Simulation summary

formula; space group; system; method; remark; result
rhombohedral perovskite AlLaO3; -; pair made of nitrogen replacing oxygen and calcium replacing lanthanum, lowest-energy structure taken separately for each charge; HSE; "rough, as the host's stress is far from linear; the supercell may bias an open shell's anisotropy; depends on the cell's size; not checked against measurements"; "(+3/+2) charge transition level above the VBM at -1.5% hydrostatic volume change 1.316 eV; (+3/+2) charge transition level above the VBM at +1.5% hydrostatic volume change 1.415 eV; thermodynamic transition level ε(+3/+2) relative to the valence band maximum under +2% biaxial strain in the (001) plane 0.962 eV"
amorphous InGaZnO_x (In/Ga/Zn molar ratio 10/1/1); -; "In atom (bonded to 6 O; 3.90 Å from the defect) at an O vacancy (charge 0; the missing O was bonded to 2 In and 1 Ga; nearest metals Ga at 1.5 Å, In at 1.6 Å, In at 2.3 Å, In at 3.2 Å and In at 3.5 Å)"; r²SCAN; "such values missed their lab check, which had only other elements; a learned potential made the glass"; "quadrupole coupling constant C_Q of ¹¹⁵In -169 MHz; asymmetry parameter of the nuclear quadrupole interaction 0.86"
ordered Hf0.5Zr0.5O2; P-1, #2; interstitial cobalt atom, alloy with an ordered atomic arrangement; DD-RSH-CAM; "a lower state may be missing; less sure for a partly filled d or f shell; an unsure finite-size correction; the carriers may be the host's own; a charge may not be stable; this method missed its lab check"; "charge-state transition level (5+/3+) referenced to the VBM 0.49 eV; charge-state transition level (5+/3+) under the CBM 6.04 eV"
Pca2₁ HfO2 with 6.25% La on cation sites, compensated by vacancies on 1.56% of O sites; -; (111) film with ε_xx = ε_yy = +3% in the film plane, one Hf30La2O63 SQS supercell, homogeneous reversal via space group Pbcm, O atoms traversing the cation planes; r2SCAN+rVV10; -; "average volume per cation in the transition-state structure 34.34 Å^3; calculated energy gap (at the transition state) 4.06 eV"
ruthenium(0001) carrying a quarter monolayer of oxygen in hcp hollows, (2×2); -; band of the antisymmetric Ru-O stretch of O bonded to three Ru and Si (one mode per cell) at the reacting site after the step SiMe3(NMe2) → SiMe3* + NMe2*, slab model with a cell area of 1.0 nm²; rev-vdW-DF2; "not checked against measurements; the product may have lower forms"; out-of-plane IR intensity per cell 0.0 km/mol
slab model of the cubic HfO2 (111) surface (Fm-3m, free-standing, 5 cation layers); -; 44 Å² surface cell, 1 HF added to each of the top and bottom faces; r2SCAN+rVV10; "not checked against measurements; the film left that phase as it relaxed, and what it became depends on the search"; "vertical distance from cation layer 1 to cation layer 2, counted from the surface and averaged over the upper and lower faces 2.950 Å; vertical distance from cation layer 2 to cation layer 3, counted from the surface and averaged over the upper and lower faces 2.960 Å"
N_O with added H near the a-HfO2/a-In3GaZn2O8 interface; -; 2.6 Å into the a-In3GaZn2O8 from interface 1; HISS; "one site in one model; the passivant doesn't stay bonded at the defect; a nearby site is lower; a lower state of another sort isn't counted; includes a wider rearrangement of the stack; the same calculation in HSE06 missed its lab check"; "E_t − E_v (+6/+5), a-In3GaZn2O8 1.43 eV; E_t − E_v (+5/0), a-In3GaZn2O8 2.09 eV"
(001)-oriented anatase-phase TiO2 with HCl adsorbed on its previously bare surface at an areal density of 5.5 nm⁻²; -; in-plane supercell area: 1.28 nm2; r2SCAN+rVV10; "a rebuilt layer, which a real surface needn't reach; from a provisional projection; the starting surface has a lower form"; "mean H-O ICOHP for added H bonded to 1 O -8.87 eV; mean BO(H–O) by ICOBI, added H bonded to 1 O 0.72"